DFT results

DFT-r2SCAN run on SnGe₇P₁₆ [P2/m, no. 10] finished: E_f = 0.0 eV/atom
DFT-r2SCAN run on Cu₄PdAl₅O₁₀ [R-3m, no. 166] finished: E_f = -2.3 eV/atom
HSE06+D3 run on RuNbO₅ [P2₁/c, no. 14] finished: E_f = -1.7 eV/atom
r²SCAN+rVV10 run on Sn₂SbO₆ [P-1, no. 2] finished: E_f = -1.8 eV/atom
DFT-r2SCAN run on CoInSn₂ [P4/nmm, no. 129] finished: E_f = 0.1 eV/atom
r²SCAN+rVV10 run on AgAuRu₂Se₅ [R3m, no. 160] finished: E_f = -0.1 eV/atom
r²SCAN+rVV10 run on BiGa₄Mo₄Sb₃Se₂₀ [P1, no. 1], treated as non-magnetic finished: E_f = -0.6 eV/atom
DFT-r2SCAN run on HfZrMn4 [R3m] finished: E_f = -0.1 eV/atom